With RPBE//rev-vdW-DF2, we obtain for surface-bound AlH2(acac) on Mo(110) (acac: acetylacetonate) (remark: the same calculation in rev-vdW-DF2 missed its lab check on binding energies; some starts fell apart, so it may be short-lived) a harmonic free energy of adsorption at 10 Pa (200 °C) of 0.02 eV, a harmonic free energy of adsorption at 10 Pa (300 °C) of 0.34 eV and a harmonic free energy of adsorption at 10 Pa (400 °C) of 0.65 eV.